Simulation summary

Task: estimate the DFT-PBE result for the (100) surface of MgZnO2 (Cmmm) (11.6 Å film) (remark: doubtful: it includes the strain energy of another functional's geometry).
Answer: surface energy γ 3.00 J m-2

Q: What does DFT-PBE give for the (1 0 0) facet of TaV (Cmmm, #65) (6.4 Å thick)?
A: The surface energy γ is 2.58 J m-2.

Q: What does DFT-r2SCAN give for the (110) surface of Li2PdAl (F-43m) (10.8 Å film) (remark: doubtful: it includes the strain energy of another functional's geometry)?
A: The surface energy γ is 0.99 J m-2.

Q: What does DFT-PBE give for the (1 0 0) facet of Si₂CGe (Pmn2₁, #31) (3.4 Å thick)?
A: The surface energy γ is 0.80 J m-2.

Task: estimate the DFT-PBE result for the (0 1 0) facet of tantalum pentoxide (Pmmn, #59) (6.6 Å thick).
Answer: surface energy γ 0.63 J m-2

Task: estimate the PET-OMat-S+D3(BJ) (machine-learned potential) result for the (11-20) surface of ZrRuN2 (R-3m) (10.0 Å film).
Answer: surface energy γ 3.17 J m-2

Q: What does PET-OMAD-S (machine-learned potential) give for the (0 1 0) facet of ZnSnPAs (Cc, #9) (8.2 Å thick)?
A: The surface energy γ is 0.69 J m-2.

Q: What does DFT-PBE give for the (1 1 0) facet of rock-salt zirconium nitride (Fm3̄m, #225) (6.4 Å thick) (remark: doubtful: it includes the strain energy of another functional's geometry)?
A: The surface energy γ is 2.65 J m-2.